Calculations on a surface Ta atom (bonded to 10 Ta, and to 2 C and 2 O of the adsorbate; level with the adsorbate-free surface's top heavy atom; one of 2 alike) beside intact adsorbed Mo(CO)6 on bare (110)-oriented tantalum surface (coverage 0.81 per nm²) with PBEsol ΔSCF on r2SCAN+rVV10 geometries (remark: its lab check passed, but had no case like this) yield a core-level Ta 4f7/2 binding energy (from the Fermi level, calibrated to one measured line) of 22.32 eV and a core-level Ta 4f7/2 binding-energy shift (relative to the substrate's own line) of 0.75 eV.